When ordered CaPb<sub>2</sub>Te<sub>1.5</sub>Se<sub>1.5</sub> [Pmmn] (2/2 superlattice) is calculated with SevenNet-0 (machine-learned potential), the polycrystalline shear modulus in the Voigt-Reuss-Hill approximation is 20.39 GPa, the VRH Young's modulus is 52.31 GPa, the Poisson's ratio (Voigt–Reuss–Hill average) is 0.282, the longitudinal acoustic velocity (polycrystalline average) is 3.183 km/s, the transverse wave speed c<sub>T</sub> in a polycrystalline solid is 1.753 km/s and the θ<sub>D</sub> from the mean sound velocity is 183.4 K.